crystal	system	method	remark	result
beta-Si₃N₄	Ge at the Si position neighboring the O interstitial, q = 0	r²SCAN	-	avg. Bader charge (2 Si sites, 4.0 Å from defect center) 3.12 e
the gas-phase dissociative electron attachment e⁻ + RhCp(C2H4) → Rh(C2H4) + Cp⁻	-	ωB97M-V//ωB97X-D3(BJ)	not checked against measurements	thermodynamic threshold (T = 0 K) 1.34 eV
surface-hydroxylated m-ZrO₂(1̄11) (4.5 OH_br/nm²)	Si atom (in Cl2HSi; bonded to H and 2 Cl, and to 2 O of the surface) of reacted SiHCl3 (split into Cl2HSi (on O and Zr) and Cl (on Zr)), surface concentration Γ = 0.75 nm⁻²	PBEsol ΔSCF on r2SCAN+rVV10 geometries	not checked against measurements; other products may be lower	Si 2p3/2 XPS peak shift on the binding-energy scale (zero at Si bonded to H and 3 Cl in gas-phase SiHCl₃) -2.53 eV
gaseous B(NH3)	name: ammineboron	ωB97M-V//ωB97X-D3(BJ)	-	B 2p weight in the hole orbital created by vertical ionization 91 %; residual weight of the vertically ionized orbital after projecting out the occupied free-atom shells 6 %; r.m.s. radius of the orbital that loses an electron on vertical ionisation 1.5 Å